Calculated properties

crystal, space group, system, theory, remark, result
IrPdSr₃O₆ (111) surface, #15, "Sr-terminated, with Sr and 2 O beneath, from the bulk band edges", HSE06, -, ionisation energy 3.12 eV
Ti₂PtBa₄O₁₀ (001) surface, #64, "terminated by half a layer of O, with TiO₂ beneath", r2SCAN, -, computed surface band gap 2.43 eV
Ni₄Fe (110) surface, #87, "Ni-terminated, with Ni and Fe beneath", r2SCAN, -, isotropic part of the surface stress tensor (positive for tension) 1.7 N/m
C (carbon), #227, "Zr interstitial migration, diamond-cubic, charge state 0", HSE06, "r2SCAN's barrier changed by +0.37 eV from the smaller supercell to the larger, so it may not be converged in the cell's size", migration barrier in all three dimensions 3.33 eV